| Compound | System | Functional | Remark | Result |
|---|---|---|---|---|
| oxygen vacancy in 2:1:3 amorphous In-Ga-Zn oxide (In:Ga:Zn cation ratio) | - | r²SCAN + transition-state theory | a learned potential made the glass; not checked against measurements | standard deviation over samples of Ea for defect diffusion, charge state +2, T from 100 to 400 °C 0.32 eV |
| CHCN adsorbed on the Mo (110) facet | - | rev-vdW-DF2 | - | net atoms-in-molecules (AIM) charge of the adsorbate -1.75 e; ΔΦ upon adsorption (1 adsorbate per 1.12 nm²) -0.13 eV; highest-frequency harmonic mode of the adsorbate 2987 cm-1 |
| OH⁻ attack on SiH(OH)2–OSiH3 (molecular model of HSQ) in water with cleavage of the Si–O bond | 3 further explicit waters, etchant at 1 mol/L, associative path | r²SCAN-D4/SMD//B3LYP-D4 | this method missed its lab check | reactant-complex free energy at 25 °C, referenced to the free reactants -21.5 kJ/mol; activation free energy from the separated reactants to the first transition state (Si–O bond formation) at 25 °C 30.1 kJ/mol; Gibbs free energy change for forming the intermediate adduct from the separated reactants at 25 °C 4.9 kJ/mol; Gibbs free energy of TS2 (Si–O bond cleavage) relative to the separated reactants at 25 °C 14.1 kJ/mol; G(product complex) − G(separated reactants) at 25 °C -23.6 kJ/mol |
| clean InP(110) slab | C atom (bonded to 3 H and C; one of 2 alike) of intact adsorbed acetylacetone (enol), coverage 0.68 per nm² | HSE06 ΔSCF on r²SCAN+rVV10 geometries | not checked against measurements | C 1s core-level shift (CLS) referenced to the C atom bonded to 3 H and one C, 1.50 Å from the adjacent heavy atom, in an isolated acetylacetone molecule -0.45 eV |
| fluorine-covered α-cristobalite SiO2(101) at 4.9 F atoms/nm² | etch step (*O)SiF3 + CHF3(g) → *OCHF2 + SiF4(g) (CHF3 breaking the last Si-O back bond; once the site has reacted with 2 HF), 1.63 nm² cell | transition-state theory on r²SCAN+rVV10 | this method missed its lab check on barriers | common logarithm of the rate in s⁻¹ per empty site for crossing the barrier from the gas at 1 Torr and 25 °C -36.6; common logarithm of the rate in s⁻¹ per empty site for crossing the barrier from the gas at 1 Torr and 250 °C -20.6; common logarithm of the rate in s⁻¹ per empty site for crossing the barrier from the gas at 1 Torr and 600 °C -11.8; log10 of the rate constant in s⁻¹ for reaction from the adsorbed state at 25 °C -29.1; log10 of the rate constant in s⁻¹ for reaction from the adsorbed state at 250 °C -11.9 |
| Mo(NH)(CO)* dissociation to Mo(NH)* + CO* on β-Mo2N(001) (Mo/N termination) | - | harmonic transition-state theory on optB88-vdW//rev-vdW-DF2 | the same calculation in rev-vdW-DF2 missed its lab check on barriers; the program warned about an electronic state; an earlier saddle may be higher | base-10 logarithm of the per-site reverse rate constant in s⁻¹ at 300 °C and unit coverages 10.9 |
| the gas-phase ion-pair formation e⁻ + ZnH → Zn⁺ + H⁻ + e⁻ | - | ωB97M-V//ωB97X-D3(BJ) | not checked against measurements | 0 K thermochemical limit for the reaction 9.57 eV |
| electron-impact fragmentation of Si(O)H(OH) gas into the cation SiO(OH)⁺ and the atomic anion H⁻ | - | r²SCAN-D4//ωB97X-D3(BJ) | not checked against measurements | 0 K thermochemical limit for the reaction 12.15 eV |
| interfacial H in the Ru(0001)/β-Si3N4(0001) coincidence-lattice supercell | one solute atom per 1.58 nm², matched at 25:3 surface cells, rotated by 30°, Si3N4 strained by 2.6% and 2.6% | DFT-r2SCAN | this method missed its lab check; an idealized interface, with no sites tried inside the Si3N4; may not be fully relaxed | Rice-Wang change in work of separation per solute atom, solute on the Ru fracture surface (negative if embrittling) -0.26 eV; Δ(2γ_int), solute on the Ru fracture surface -0.03 J m-2 |
| the gas-phase reaction GaCl2(NMe2) → GaHCl2 + MeN=CH2 | - | CCSD(T)//PBE0-D3(BJ) | not checked against measurements | enthalpy of activation at 298 K (one step) 184.9 kJ/mol |
| non-crystalline InGaZnO4 carrying 6.9 OH per nm² of surface | surface O atom (bonded to Zn and Ga, and to C of the adsorbate; 0.5 Å below the adsorbate-free surface's top heavy atom) beside intact adsorbed CO2, coverage 0.86 per nm² | r²SCAN on r²SCAN+rVV10 geometries | one small patch, and a learned potential made the glass; the surface is metastable, as it has a lower form; at best metastable, as a reacted form is lower; a bond of the surface opens | ground-state QTAIM charge of O -1.24 e; Bader charge of O with the core hole (hole charge included) -0.74 e |
| aqueous oxidation of the Si-Sb bond of SiH2(OH)-SbH2 (a cluster model of antimony-doped silicon) by HO2⁻ | 3 further explicit waters, etchant at 1 mol/L, multistep oxidation | r²SCAN-D4/SMD//B3LYP-D4 | this method missed its lab check | Gibbs free energy barrier at 25 °C (largest rise from the reactants or any preceding minimum) 36.7 kJ/mol; log10 k (Eyring, per bond, k in s⁻¹, 25 °C, 1 M etchant) 6.4 |